Calculated properties

DFT (PBEsol) predicts that Sn5SiGe6 (space group P3m1) has an a of 4.261 Å and a unit-cell parameter c of 20.83 Å. DFT (PBEsol) gives In₂ZnS₄ (space group I4₁/amd) an a of 7.483 Å and a unit-cell parameter c of 10.59 Å. When GaTe (P63/mmc) is measured, a = 4.06, c = 16.96 Å (GaS type). When GaTe (monoclinic, C2/m) is measured, the density is 5.44 g/cm³. PBE+D3(BJ) predicts that hexagonal GaTe has an a of 4.073 Å, a unit-cell parameter c of 16.67 Å, a density ρ of 5.475 g/cm³, an average nearest-neighbor distance of 2.563 Å and a mean interlayer spacing ⟨d⟩ of 8.333 Å. DFT (PBE) gives Sr replacing Rb in RbCsCl₂ (space group P4/mmm) (under +2% of biaxial strain in the (001) plane, 1 in 8) an a of 4.185 Å, a unit-cell parameter c of 8.217 Å, an average distance from the dopant site to its 8 nearest neighbors of 3.236 Å and a ΔV_atom/V_atom of 0.803 %.